First-principles data

We ran r²SCAN on Sc6Te5 in C2/m and found that its ΔHf is -1.09 eV/atom.

We ran PET-MAD-S 1.6 (machine-learned potential) on monoclinic ordered Fr4HgAs1.5P0.5 in Pm and found that its ΔHf is -0.46 eV/atom.

When orthorhombic Mg3La2YAg3 in Amm2 is calculated with HSE06 (remark: doubtful: it includes the strain energy of another functional's geometry), the ΔHf is -0.29 eV/atom.

In experiments on Al2O3 (corundum, R-3c), the formation enthalpy is -1675.7 kJ/mol (single crystal, 298.15 K, combustion calorimetry). We ran r²SCAN on Al2O3 in C2/c and found that its ΔHf is -3.17 eV/atom.

When monoclinic ordered Cd0.8Mg0.2S0.6Te0.4 in Cm is calculated with r²SCAN, the ΔHf is -0.80 eV/atom.

When LaYO3 in R-3 is calculated with HSE06, the ΔHf is -3.57 eV/atom.

When rhombohedral Y3In3ZrTe8 in R-3m is calculated with r²SCAN, the ΔHf is -1.14 eV/atom.

When orthorhombic IrNi6Ag5 in Immm is calculated with r²SCAN (remark: doubtful), the ΔHf is 0.30 eV/atom.

When tetragonal Zr4PtGa in I422 is calculated with rev-vdW-DF2 (remark: doubtful: it includes the strain energy of another functional's geometry), the ΔHf is -0.62 eV/atom.

We ran WC on Ta2Ti in P63/mmc (remark: doubtful: it includes the strain energy of another functional's geometry) and found that its ΔHf is 0.16 eV/atom.

We ran HSE06 on tetragonal ordered Hf0.75Zr0.25IrSb in P-42m and found that its ΔHf is -0.85 eV/atom.

When monoclinic ordered Hg0.4Zn0.6Se0.6Te0.4 in Cm is calculated with r²SCAN, the ΔHf is -0.50 eV/atom.

When hexagonal ordered RhZn2Ge0.5Si0.5 in P-6m2 is calculated with r2SCAN+SOC (remark: doubtful: it includes the strain energy of another functional's geometry), the ΔHf is -0.37 eV/atom.

We ran AM05 on HfTaFe2Ga10 in I4/mmm (remark: doubtful: it includes the strain energy of another functional's geometry) and found that its ΔHf is -0.28 eV/atom.

When Zn6S5Te in C2 is calculated with r²SCAN, the ΔHf is -0.89 eV/atom.

We ran r²SCAN on Ag2TeS3 in Cc and found that its ΔHf is -0.10 eV/atom.